amorphous InGaZnO4 (cooled at 3 K/ps), O atom (of a hydroxyl; neighbours Zn at 1.96 Å (which has 4 O), Zn at 2.01 Å (5 O); H at 0.968 Å; 0.97 Å from the defect) at an O vacancy holding two H (charge +2; as one H on metal and a hydroxyl; the missing O was bonded to 1 In, 1 Ga and 1 Zn; nearest metals In at 2.0 Å, Ga at 2.0 Å, Zn at 2.5 Å, Zn at 2.9 Å and Ga at 2.9 Å) by r2SCAN (remark: such values missed their lab check; a learned potential made the glass) -> quadrupole coupling C_Q of ¹⁷O -6.85 MHz, field-gradient asymmetry η 0.19
amorphous Al2O3 with 7.2×10¹⁴ OH/cm², (ethylcyclopentadienyl)(pyrrolyl)ruthenium adsorbed, 1.11 nm² cell by optB88-vdW//r2SCAN+rVV10 (remark: not checked against measurements; one patch of a glass that a learned potential made; the slab has a lower form) -> molecular adsorption energy (negative if bound) -2.18 eV
hexagonal wurtzite Al0.67Sc0.33N having Be on 18.8% of its cation sites and compensating vacancies on 6.25% of its N sites, stress-free, one quasi-random Al23Sc16Be9N45 cell, single domain by r2SCAN (remark: not checked against measurements) -> piezoelectric constant e33 2.66 C/m², piezoelectric constant e31 -0.60 C/m², piezoelectric constant e15 -0.08 C/m², piezoelectric constant e31,f of a clamped film -2.38 C/m²
reaction of ZrF4 with HI to form ZrF3I and HF in the gas phase by ωB97X-D3(BJ) -> reaction entropy at 298 K and 1 bar 7.6 J/(mol K), zero-point contribution to the reaction enthalpy 6.9 kJ/mol
clean NiSi(010) slab (Miller indices referred to the Pnma cell with b shortest), surface Si atom (bonded to 4 Ni and Si, and to I of the adsorbate; 0.1 Å above the adsorbate-free surface's top heavy atom) beside reacted SiH2I2 (split into SiH2 (on Ni and Si), I (on Ni) and I (on Si)), coverage 0.89 per nm² by r2SCAN+rVV10 (remark: the thin slab distorts; the surface is metastable, as it has a lower form; other products may be lower) -> shortest bond length Si-Ni 2.26 Å, longest bond length Si-Ni 2.40 Å, bond length Si-Si 2.48 Å, bond length Si-I (to the adsorbate) 2.55 Å
gas-phase reaction Al(N(CH3)2)2(iPr-amd) → AlH(N(CH3)2)(iPr-amd) + CH3NCH2, iPr-amd: N,N'-diisopropylacetamidinate by ωB97M-V//PBE0-D3(BJ) (remark: this method missed its lab check on main-group barriers) -> activation enthalpy at 298 K (one step) 216.9 kJ/mol
one Li atom adsorbed on a freestanding 1H-MoS2 monolayer bearing one upper-surface V_S, at 4% biaxial tension by RPBE on r2SCAN+rVV10 geometries (remark: not checked against measurements; assumes that the spin changes freely) -> barrier to pass through the sheet from where it lands (from above) 3.69 eV, barrier to pass through the sheet from where it lands (from below) 3.67 eV
α-cristobalite SiO2(101) with 4.9 single silanols per nm², reaction O-AlMe2* + H2O + H2O → O-AlMe(OH)* + CH4 + H2O (co-reactant's ligand exchange; following O-H* + AlMe3 → O-AlMe2* + CH4; the grafted Al is bonded to one O and one OH of the surface), 1.63 nm² cell by RPBE//r2SCAN+rVV10 (remark: not checked against measurements) -> reaction energy (from the separated reactants to the separated products) -1.55 eV, reaction energy (from the separated reactants to the separated products, at the best site found) -1.82 eV, reaction energy (from the separated reactants to the adsorbed products, before desorption) -1.54 eV, desorption energy of both gaseous products -0.02 eV
HCl-mediated Si–O bond scission in the SiO2 model cluster Si(OSiH3)2F-OSiH3 in water, 3 further explicit waters, etchant at 1 mol/L, its parts already together, an alternative to the lowest path found, direct path with no adduct by ωB97M-V/SMD//B3LYP-D4 (remark: this method missed its lab check) -> Gibbs energy barrier at 25 °C (largest rise from the reactants or any minimum reached first) 89.5 kJ/mol
NHN on Mo(111) by r2SCAN+rVV10//rev-vdW-DF2 (remark: the same calculation in rev-vdW-DF2 missed its lab check) -> formation energy (against NH3(g) and H2(g)) 0.45 eV
gas-phase addition pathway from MoO2Br2 + SiH4 to Mo(SiH3O)(OH)Br2 by transition-state theory with Eckart tunneling on ωB97M-V//ωB97X-D3(BJ) (remark: not checked against measurements; needs a change of spin, so may be far slower; may be far slower at low pressure; a path in another spin may be far faster) -> log10 of the rate constant in cm³ molecule⁻¹ s⁻¹ (100 °C, singlet path, high-pressure limit) -38.6, log10 of the rate constant in cm³ molecule⁻¹ s⁻¹ (200 °C, singlet path, high-pressure limit) -33.5, log10 of the rate constant in cm³ molecule⁻¹ s⁻¹ (300 °C, singlet path, high-pressure limit) -30.0, log10 of the rate constant in cm³ molecule⁻¹ s⁻¹ (400 °C, singlet path, high-pressure limit) -27.5
isolated system of one neutral helium atom and one neutral indium atom, lowest electronic state found, relative to the separate atoms by scalar-relativistic LDA (remark: not checked against measurements) -> interaction energy (1.3 Å apart) 6.215 eV, interaction energy (1.4 Å apart) 4.173 eV, interaction energy (1.5 Å apart) 2.827 eV, interaction energy (1.6 Å apart) 1.927 eV, interaction energy (1.8 Å apart) 0.895 eV, interaction energy (2 Å apart) 0.400 eV
TiHF3* -> TiF3* + H* on γ-TiAl(110) with Al termination by optB88-vdW//rev-vdW-DF2 (remark: this method puts whole depositions too far uphill) -> reaction energy (each species adsorbed separately) 0.13 eV
β-phase Si3N4 (0001) surface with areal densities of 6.0 NH2/nm² and 6.0 NH/nm², band of the N-H stretch of hydrogen-bonded NH2 bonded to Hf and Si (one mode per cell) at the reacting site after the step N-HfCl3* + NH3 → N-HfCl2(NH2)* + HCl (earlier: HfCl4 binds at N-H and loses Cl as HCl), 1.5 nm² cell by PBEsol (remark: the product may have lower forms) -> mean length of the stretching bonds 1.052 Å
aqueous [Co(C3H5O3)(H2O)5]⁺ ion, octahedral, quartet, ligand bound by 1 carboxyl O, protonated at alcohol O; ligand, in any protonation state: L-lactate by B3LYP-D4/C-PCM with no outer waters -> highest harmonic wavenumber 3827 cm-1
single Cr atom on free-standing monolayer 1H-MoSe2 with a V_MoSe3 vacancy complex (one Mo and three neighbouring Se, cut from the upper face), where it lands from above by r2SCAN+rVV10 (remark: this method missed its lab check) -> height above the sheet's mid-plane 0.11 Å
diffusion of the N vacancy along the (10-11) twin boundary in WC-type TaN by PBEsol (remark: not checked against measurements) -> migration barrier (along [1-210]) 1.89 eV, migration barrier (along [10-1-2]) 3.92 eV, migration barrier in the easiest direction minus the bulk's -2.01 eV, migration barrier in the easiest direction minus the bulk's, plus the segregation energy -3.37 eV
amorphous oxide with a metal composition of In:Ga:Zn = 3:2:1, O atom (bonded to 2 In and 1 Ga; 3.89 Å from the defect) at an O vacancy holding one H (charge -1; as H on metal; the missing O was bonded to 3 In and 1 Ga; nearest metals Ga at 2.0 Å, In at 2.3 Å, In at 2.3 Å, In at 2.8 Å and Zn at 3.5 Å) by LAK on r2SCAN geometries (remark: such values missed their lab check; a learned potential made the glass; it may ionize in a larger cell; metals trap two of the electrons, and in HSE06 such forms are almost never as stable as charge +1; includes a lasting rearrangement of the glass) -> quadrupole coupling C_Q of ¹⁷O 4.38 MHz
substitutional Zn at a site 1.8 Å below the Rh(100) surface by BEEF-vdW on rescaled rev-vdW-DF2 geometries (remark: the same calculation in rev-vdW-DF2 missed its lab check on pure metals) -> substitution energy (Zn taken from solid Zn, Rh returned to solid Rh) -0.55 eV, segregation energy (from the like site 3.7 Å deep, negative if this site is favored) -0.14 eV
monoclinic HfO2, Mg_Hf–Si_Hf center, charge -2, C1 symmetry by r2SCAN -> mean distance from Si to 4 O neighbours (for the defect's Si) 1.667 Å, net spin moment 0 μB
diamond-cubic Ge (space group #227), F_i, at the measured lattice, charge -1 by r2SCAN (remark: such values missed their lab check; one k-point can split like atoms by about 0.3 eV) -> initial-state Ge 2p binding-energy shift from the perfect crystal (mean over 4 atoms 2.4 Å from the defect's centre) -0.28 eV, initial-state Ge 2p binding-energy shift from the perfect crystal (mean over 3 atoms 2.8 Å from the defect's centre) -0.33 eV, initial-state Ge 2p binding-energy shift from the perfect crystal (mean over 3 atoms 2.9 Å from the defect's centre) -0.31 eV, initial-state Ge 2p binding-energy shift from the perfect crystal (mean over 5 atoms 4.7 Å from the defect's centre) -0.20 eV, initial-state Ge 2p binding-energy shift from the perfect crystal (one atom 4.8 Å from the defect's centre) -0.34 eV, initial-state Ge 2p binding-energy shift from the perfect crystal (mean over 3 atoms 4.9 Å from the defect's centre) -0.34 eV
Ge–O bond cleavage in GeCl(OH)2-OGeH3 (a cluster model of GeO2) by HF together with H3O⁺ in aqueous solution, 3 further explicit waters, etchant at 1 mol/L, its parts already together, associative path by ωB97M-V/C-PCM//B3LYP-D4 (remark: this method missed its lab check) -> Gibbs energy of the reactant complex relative to the separated reactants (25 °C) 34.6 kJ/mol, Gibbs energy of the first transition state relative to the separated reactants (Ge-F forms and H transfer, 25 °C) 49.5 kJ/mol, Gibbs energy of the first intermediate relative to the separated reactants (adduct, 25 °C) 34.1 kJ/mol, Gibbs energy of the second intermediate relative to the separated reactants (adduct, 25 °C) -0.8 kJ/mol, Gibbs energy of the third transition state relative to the separated reactants (Ge-O breaks, 25 °C) 28.8 kJ/mol, Gibbs energy of the product complex relative to the separated reactants (25 °C) 21.7 kJ/mol
gas-phase dissociative ionization e⁻ + TiMe3 → TiMe2⁺ + CH3 + 2 e⁻ by CCSD(T)//ωB97X-D3(BJ) (remark: not checked against measurements) -> thermochemical threshold energy at 0 K 9.59 eV
OH-terminated anatase TiO2(001) (4.7 terminal OH nm⁻²), surface Ti atom (bonded to 5 O, and to N of the adsorbate; 1.4 Å below the adsorbate-free surface's top heavy atom) beside reacted Hf(NMe2)4 (turned into C8H25HfN4 (with H from the slab, on O and Ti)), coverage 0.78 per nm² by r2SCAN ΔSCF on r2SCAN+rVV10 geometries (remark: its lab check passed, but had no case like this; the real surface's full reconstruction is left out; other products may be lower; less sure for a transition metal in a compound) -> initial-state part of the Ti 2p3/2 shift (relative to the substrate's own line) -0.26 eV